Calculated properties

H/Si(001)-(2×1) with rebonded SB-type steps, reaction H* + H* → H2(g) (recombinative desorption) at two neighbouring rebonded atoms at a step's foot (Si-H and Si-H), surface cell area 4.73 nm²
functional: transition-state theory on r²SCAN+rVV10
remark: this method missed its lab check on barriers
log10 of the rate constant in s⁻¹ at 400 °C: -3.1
log10 of the rate constant in s⁻¹ at 600 °C: 0.9
log10 of the rate constant in s⁻¹ at 800 °C: 3.4
log10 of the rate constant in s⁻¹ at 1000 °C: 5.1